When the loss of one H atom from adsorbed CH2 to the Ir(111) surface, leaving CH* and H* is calculated with optB88-vdW//rev-vdW-DF2 (remark: not checked against measurements), the ΔE_r (each adsorbed species calculated separately) is -0.67 eV. We ran ωB97M-V/SMD//B3LYP-D4 on Si-Si bond scission by HF(aq) in Si(SiH3)(SnH3)(OH)-SiH3 (a molecular model of SiGeSn) (3 further explicit waters, etchant at 1 mol/L, associative path) (remark: this method missed its lab check) and found that its free energy of the pre-reaction complex with respect to the isolated reactants at 25 °C is 24.0 kJ mol⁻¹, its free energy of TS1 with respect to the isolated reactants at 25 °C (Si–F formation with 2 H transfers) is 59.0 kJ mol⁻¹, its free energy ΔG of the reaction intermediate referenced to infinitely separated reactants (adduct, 25 °C) is 43.6 kJ mol⁻¹ and its G_rel of the product complex (25 °C, reference: infinitely separated reactants) is -83.2 kJ mol⁻¹. We ran r2SCAN on an In atom (neighbours O at 2.07, 2.11, 2.16 and 2.21 Å; H at 1.80 Å; nearest metal Ga at 3.03 Å; 1.6 Å from the defect) at an O vacancy holding two H (charge +2; as one H on metal and a hydroxyl; the missing O was bonded to 2 In, 1 Ga and 1 Zn; nearest metals In at 1.6 Å, Ga at 2.4 Å, In at 2.5 Å, Zn at 2.8 Å and In at 3.7 Å) in a-InGaZnO (In:Ga:Zn = 4:1:1) (remark: such values missed their lab check, which had only other elements; a learned potential made the glass) and found that its ¹¹⁵In NQCC (C_Q) is -188 MHz and its asymmetry parameter η of the electric field gradient tensor is 0.48. When the gas-phase ligand exchange Al(CH3)2Cl + Si2H6 → AlH(CH3)Cl + CH3SiH2SiH3 is calculated with transition-state theory with Eckart tunneling on ωB97M-V//ωB97X-D3(BJ) (remark: not checked against measurements), the log10 of the bimolecular rate constant in cm³/(molecule·s) at 100 °C (high-pressure limit) is -29.3, the log10 of the bimolecular rate constant in cm³/(molecule·s) at 200 °C (high-pressure limit) is -26.3, the log10 of the bimolecular rate constant in cm³/(molecule·s) at 300 °C (high-pressure limit) is -24.3 and the log10 of the bimolecular rate constant in cm³/(molecule·s) at 400 °C (high-pressure limit) is -22.9. We ran ωB97M-V//PBE0-D3(BJ) on the gas-phase reaction MoO2(iPr-amd)2 + NH3 → MoO2(NH2)(iPr-amd) + HiPr-amd (iPr-amd: N,N'-diisopropylacetamidinato) (remark: not checked against measurements) and found that its heat of reaction at 298 K (ΔH, negative if exothermic) is 60.3 kJ mol⁻¹, its free energy change ΔG for the reaction at 298 K, 1 bar is 36 kJ mol⁻¹, its free energy change ΔG for the reaction at 500 K, 1 bar is 17 kJ mol⁻¹ and its free energy change ΔG for the reaction at 700 K, 1 bar is -1 kJ mol⁻¹. We ran r2SCAN ΔSCF on r2SCAN+rVV10 geometries on an F atom (in F5W; bonded to W, and to Ga of the surface) of the adsorbed product of the step O-H* + WF6 → O-WF5* + HF on amorphous InGaZnO4 surface at a coverage of 6.9 OH per nm² (coverage 0.86 per nm²) (remark: its lab check passed, but had no case like this; one small patch, and a learned potential made the glass; the surface is metastable, as it has a lower form; the product may have lower forms) and found that its F 1s BE (vs. E_vac of the adsorbate-free surface, one-point calibration to experiment) is 690.46 eV. When the gas-phase reaction TaCl5(NMe3) → TaCl5 + NMe3 is calculated with a collision-limit estimate on PBE0-D3(BJ) (remark: not checked against measurements), the upper limit of log10 k∞ (k∞ in s⁻¹) at 200 °C is 8.2, the upper limit of log10 k∞ (k∞ in s⁻¹) at 300 °C is 10.0 and the upper limit of log10 k∞ (k∞ in s⁻¹) at 400 °C is 11.2. We ran a collision-limit estimate on ωB97M-V//PBE0-D3(BJ) on the gas-phase reaction SiMe(NH2)3 → Si(NH2)3 + Me (remark: not checked against measurements) and found that its upper limit of log10 k∞ (k∞ in s⁻¹) at 200 °C is -25.6, its upper limit of log10 k∞ (k∞ in s⁻¹) at 300 °C is -17.9 and its upper limit of log10 k∞ (k∞ in s⁻¹) at 400 °C is -12.5.